{"compound": "potassium molybdenum chloride K2MoCl6", "space_group": "C2/m", "method": "HSE06", "computed bandgap [eV]": 1.45}
{"compound": "Hg2KO2I", "space_group": "P6_222", "method": "HSE06", "computed bandgap [eV]": 2.90}
{"compound": "barium neodymium titanium oxide BaNd2Ti3O10", "space_group": "Cmcm", "method": "HSE06", "remark": "4f levels left out", "computed bandgap [eV]": 3.53}
{"compound": "barium manganese niobium sulfide Ba2MnNbS6", "space_group": "Fm-3m", "method": "HSE06", "computed bandgap [eV]": 0.00}
{"compound": "RbHS2O7", "space_group": "P2_1/c", "method": "HSE06", "computed bandgap [eV]": 7.48}
{"compound": "strontium calcium telluride SrCa2Te3", "space_group": "Immm", "method": "HSE06", "computed bandgap [eV]": 2.33}
{"compound": "strontium silver bismuth fluoride SrAgBiF6", "space_group": "P4_2nm", "method": "HSE06", "computed bandgap [eV]": 5.09}
{"compound": "Rb2FeNpO6", "space_group": "Fm-3m", "method": "r2SCAN+U", "computed bandgap [eV]": 0.81}
{"compound": "thallium gallium zirconium bromide TlGaZrBr6", "space_group": "P-31c", "method": "r2SCAN+rVV10", "computed bandgap [eV]": 2.08}
{"compound": "thallium copper manganese sulfide TlCuMnS3", "space_group": "P2_1/m", "method": "HSE06", "computed bandgap [eV]": 0.00}
{"compound": "Sc-Mg-Pt compound Sc2MgPt9", "space_group": "P4/mmm", "method": "r²SCAN", "computed bandgap [eV]": 0.00}
{"compound": "K2SrSnSe4", "space_group": "I-42m", "method": "HSE06", "computed bandgap [eV]": 2.76}
{"compound": "strontium zirconium titanium oxide Sr3ZrTi2O9", "space_group": "C2/m", "method": "r²SCAN", "computed bandgap [eV]": 2.46}
{"compound": "Bi3In4S10", "space_group": "P-1", "method": "HSE06", "computed bandgap [eV]": 1.58}
{"compound": "Sc-Co-Ni compound Sc3Co2Ni", "space_group": "P4/mmm", "method": "r²SCAN", "computed bandgap [eV]": 0.00}
{"compound": "PuNa2GeSe4", "space_group": "P2/m", "method": "HSE06", "computed bandgap [eV]": 0.63}